DFT results

formula	space group	case	measured	method	remark	result
LiFeAs (lithium iron arsenide)	#129	(100) facet, 3.8 Å thick film	-	vdW-DF-C09	-	total magnetic moment per atom 0.7 μB per atom
MnGa4	#229	neutral missing Ga atom (V_Ga), 30-atom supercell, Mn-rich conditions	-	TPSS	doubtful: it includes the strain energy of another functional's geometry	ΔE_f 1.5 eV
HfTiO4 (hafnium titanate)	#26	neutral missing O atom (V_O) (next to 2 Ti), 24-atom simulation cell	HfTiO4 (orthorhombic, Pbcn): optical gap = 3.42 eV (film, as deposited, indirect allowed transition, XPS Hf:Ti 0.48:0.52, optical absorption)	DFT-PBE	-	theoretical largest spacing between adjacent energy levels near the Fermi level 2.683 eV; theoretical ε(lowest unoccupied) − ε(highest occupied) 0.334 eV
TiCoGe	#157	neutral interstitial B (B_i), 27 atoms per supercell, pure elements as reference	-	MACE-MPA-0 (machine-learned potential)	-	ΔE_f 1.5 eV
BN (boron nitride)	#187	C replacing N (C_N) (site 1 of 2), doped with 12.5% carbon	-	rev-vdW-DF2	-	total spin magnetic moment of the cell 1 μB; largest on-site spin moment 0.266 μB
CaBiS2F	#129	nanosheet, layer count 1	-	PBE+D3(BJ)	-	conduction band minimum below the vacuum level 4.1 eV
In2NAs	#31	(100) facet, 7.8 Å thick film	-	PBE+D3(BJ)	-	theoretical minimum direct energy gap 0.778 eV
MgZn3O4	R3m	(11-20) surface, 8.1 Å film	-	SevenNet-l3i5 (machine-learned potential)	-	surface energy 1.0 J/m^2
Cr2In	#139	(110) facet, 6.4 Å thick film	-	DFT (LDA)	doubtful: it includes the strain energy of another functional's geometry	surface energy 1.9 J/m^2
HfZr3O8	P1	-	-	rev-vdW-DF2	doubtful: it includes the strain energy of another functional's geometry	ΔE_f -3.7 eV atom⁻¹
TaWMoP3	#8	C replacing P (C_P) (next to 1 Mo, 3 Ta and 2 W), doped with 11.1% carbon	-	DFT (r2SCAN)	-	density of states within about 0.4 eV of the Fermi energy 0.395 states/eV per atom
FePt2Ni	#47	-	-	optB88-vdW	-	total magnetic moment per atom 1.0 μB per atom
BaSrCuWO6	#82	-	-	DFT-PBEsol	-	total magnetic moment per atom 0.1 μB per atom
La4SeSO12	C2	-	-	DFT-PBEsol	-	D_calc 5.735 g cm⁻³; mean NN distance 1.926 Å; unit cell dimension a 14.40 Å; cell length b 4.305 Å; unit cell dimension c 8.391 Å; lattice angle β of the conventional cell 107.0 °
Cu2SO4 (copper(I) sulfate)	#70	nanosheet, layer count 1	-	vdW-DF2	-	energy of cleavage 0.6 J/m^2
La2Co2AlAs	#99	neutral missing Al atom (V_Al), 24-atom simulation cell	-	DFT-PBE	-	density of states within about 0.4 eV of the Fermi energy 0.939 states/eV per atom; spin polarization ratio near the Fermi energy 4.23 %; total spin magnetic moment of the cell 2.98 μB; largest on-site spin moment 0.510 μB